Crystal; Symmetry; Case; Method; Semilocal ionization energy [eV]; Electron affinity (semilocal DFT) [eV]; measured
chalcopyrite CuInS2; I-42d; (110) surface; r²SCAN+rVV10; 5.22; 4.71; "CuInS2 (I-42d): ionisation energy = 5.05 eV; CuInS2 (chalcopyrite, I-42d): electron affinity = 4.04 eV"
Ca₂MoO₄(0 1 0); Pbca; against: GaN; r²SCAN; 3.48; 2.99; -